First-principles data

WC gives GaAl2PAs2 [P3m1] (-1% isotropic strain within the (0001) plane) a calculated band gap of 1.13 eV.